First-principles data

GGA-PBEsol run on Pb4Ge3Si3 [Imm2] finished: computed energy band gap = 0.00 eV
r²SCAN-L run on V₂MoN₃ [R32] finished: V/N = 9.1 Å^3/atom
PET-OMat-S+D3(BJ) (machine-learned potential) run on AuC₄N₃ [Ima2] finished: V/N = 15.5 Å^3/atom
r²SCAN run on Sr₄N₂HI [R3̄m] finished: static εr = 16.4
rMS-RPBEl run on Hf₂AgGa [Fm3̄m] finished: V/N = 18.7 Å^3/atom
r²SCAN+D3(BJ) run on γ-Ge3N4 [Fd-3m] finished: E_f = -0.13 eV/atom [measured: Ge3N4 (phase not stated): formation enthalpy -63 kJ/mol]
GGA-PBEsol run on RbPtH2 [Cmcm] finished: V/N = 20.0 Å^3/atom
r²SCAN run on RbNaIn2Br4 [P2/m] (remark: without LO-TO splitting) finished: highest optical phonon frequency at Γ = 119 cm^-1